Calculated properties

yttrium magnesium protactinium sulfide (YMg2PaS6) (No. 146)
functional: r2SCAN shifted to the HSE06 gap
refractive index at long wavelengths: 2.38
electronic permittivity: 5.67
refractive index at 589 nm: 2.52
birefringence at long wavelengths: 0.006
birefringence at 589 nm: 0.010
Abbe number: 12